First-principles data

At the r2SCAN+rVV10 level, the reaction O-SiMe2(NMe2)* + H → O-SiMe2(NMeCH2)* + H2 (hydrogen abstraction by a radical; following O-H* + SiMe2(NMe2)2 → O-SiMe2(NMe2)* + HNMe2; the grafted Si is bonded to one O of the surface) on silanol-terminated SiO₂(101) in the α-cristobalite structure, αOH = 4.9 OH/nm² (single silanols only) (1.63 nm² cell) shows a H-H distance at the transition state (a bond that the reaction forms) of 1.02 Å, a C-H distance at the transition state (a bond that the reaction breaks) of 1.29 Å and a lower bound on the transition state's imaginary frequency of 1048 cm-1.
According to r2SCAN+rVV10, the reaction H* + H* → H2(g) (recombinative desorption) at the two atoms of one dimer (Ge-H and Ge-H) on H-covered Si(001)-2×1, with its top two layers of Ge (2.36 nm² cell) (remark: other bonds change too; the surface rearranged as it relaxed) has a H-H distance at the transition state (a bond that the reaction forms) of 1.06 Å, a Ge-H distance at the transition state (a bond that the reaction breaks, shorter of two) of 1.72 Å, a Ge-H distance at the transition state (a bond that the reaction breaks, longer of two) of 2.00 Å and a lower bound on the transition state's imaginary frequency of 1208 cm-1.
At the r2SCAN+rVV10 level, the reaction PH2* + H* → PH* + H2(g) (elimination from an adsorbed fragment; the group's H leaves with the other site's H, and its P atom bonds to that site) at the two atoms of one dimer (Si-PH2 and Si-H) on otherwise hydrogen-covered silicon (001)-(2×1) surface (2.36 nm² cell) shows a H-H distance at the transition state (a bond that the reaction forms) of 0.78 Å, a P-Si distance at the transition state (a bond that the reaction forms) of 3.94 Å, a P-H distance at the transition state (a bond that the reaction breaks) of 2.36 Å, a Si-H distance at the transition state (a bond that the reaction breaks) of 2.41 Å and a lower bound on the transition state's imaginary frequency of 345 cm-1.